Calculations on monoclinic Ag2CaCl4 (C2/m, monoclinic) (on the lattice of Ag2CaBr4) with vdW-DF yield a calculated electronic band gap of 2.68 eV.

Calculations on rhombohedral CsKInBi (R3m, rhombohedral) (at 0.5 GPa) with HSE yield a calculated electronic band gap of 0.65 eV.

Calculations on monoclinic Cs2CaZn2S4 (C2/m, monoclinic) (+2% uniaxial strain along [010], other dimensions held) with DSH+SOC yield a calculated electronic band gap of 4.46 eV.

With r²SCAN, we obtain for orthorhombic VRhCoIr (Pmmm, orthorhombic) (-0.8% biaxial strain in the (001) plane) a calculated electronic band gap of 0.00 eV.

With HSEsol, we obtain for rhombohedral LaY2B6 (R-3m, rhombohedral) a calculated electronic band gap of 0.00 eV.

With HSEsol, we obtain for trigonal Cd4Sn2S3Te3 (P3m1, trigonal) a calculated electronic band gap of 0.00 eV.

Calculations on monoclinic WSn2PtS8 (P2/m, monoclinic) with SCAN+rVV10 yield a calculated electronic band gap of 0.00 eV.

Calculations on monoclinic Zr4NiPtGe2Si2 (Cm, monoclinic) with HSE yield a calculated electronic band gap of 0.00 eV.

Calculations on Zn2GeTe4 (I-42m) with GGA-PBEsol yield a calculated electronic band gap of 0.35 eV.

Calculations on elpasolite K2LiAlH6 with r²SCAN yield a calculated electronic band gap of 3.16 eV.

With HSE06+D3, we obtain for orthorhombic Cl (Pbca, orthorhombic) a calculated electronic band gap of 4.13 eV.

With PBEsol+SOC, we obtain for hexagonal Co3Pd (P-6m2, hexagonal) (no spin) a calculated electronic band gap of 0.00 eV.

Calculations on monoclinic SnCdSSe (P2/m, monoclinic) (-2.4% biaxial strain in the (001) plane) with HLE17 yield a calculated electronic band gap of 0.62 eV.

Calculations on orthorhombic Al2B2N3As (Imm2, orthorhombic) with r²SCAN yield a calculated electronic band gap of 1.63 eV.

With GGA-PBEsol, we obtain for quaternary Heusler CrFeCoGe (F-43m) (+1.6% biaxial strain in the (001) plane) a calculated electronic band gap of 0.00 eV.

With r²SCAN, we obtain for tetragonal Sr4MgSe5 (I4/mmm, tetragonal) (on the lattice of Sr4MgS5) a calculated electronic band gap of 2.16 eV.

With r²SCANh, we obtain for orthorhombic NaAcPb2S4 (Cccm, orthorhombic) a calculated electronic band gap of 2.24 eV.

With HSE, we obtain for hexagonal FePdS2 (P-6m2, hexagonal) (on the lattice of VPdS2) a calculated electronic band gap of 0.00 eV.

Calculations on trigonal PbSi5Ge6 (P3m1, trigonal) (at 0.5 GPa) with HSE yield a calculated electronic band gap of 0.00 eV.

Calculations on NaBaAgSnS4 (I-4) with HSE yield a calculated electronic band gap of 2.34 eV.

With WC, we obtain for tetragonal Pb2ZnGe2O7 (P-421m, tetragonal) a calculated electronic band gap of 2.26 eV.

With r²SCAN, we obtain for trigonal SrBPO5 (P3221, trigonal) (on the lattice of BaBPO5) a calculated electronic band gap of 5.80 eV.

Calculations on trigonal Mg6SSeTe4 (P3m1, trigonal) (+2.25% shear strain between [0001] and [11-20]) with PBEsol+D3 yield a calculated electronic band gap of 1.84 eV.

With GGA-PBEsol, we obtain for VPt3 (Pmmn) a calculated electronic band gap of 0.00 eV.